Within r2SCAN, hexagonal niobium chromium phosphide NbCrP (P-62m) is found to have a states at the Fermi level per eV per atom of its element (Nb 4d) of 0.56, a states at the Fermi level per eV per atom of its element (Cr 3d) of 0.84 and a states at the Fermi level per eV per atom of its element (P 3p) of 0.076.
Within r2SCAN, tetragonal intermetallic Ca₅In₃ (I4/mcm) is found to have a volume of 32.9 Å³ per atom.
trigonal intermetallic La₃Cu₂Ag (P-3m1) was studied in r2SCAN, where its plasma frequency equals 4.60 eV, its rms Fermi velocity equals 5.50 ×10⁵ m/s, its resistivity times mean free path equals 13.3 ×10⁻¹⁶ Ω m², its lowest plasma frequency equals 4.36 eV, its highest plasma frequency equals 4.72 eV and its resistivity times mean free path along best axis equals 12.5 ×10⁻¹⁶ Ω m².
Within r2SCAN, rhombohedral sodium cerium manganese sulfide Na₄Ce₃MnS₈ (R-3m) is found to have a plasma frequency of 0.15 eV, a rms Fermi velocity of 0.13 ×10⁵ m/s, a resistivity times mean free path of 373 ×10⁻¹⁶ Ω m², a lowest plasma frequency of 0.04 eV, a highest plasma frequency of 0.18 eV and a resistivity times mean free path along best axis of 263 ×10⁻¹⁶ Ω m².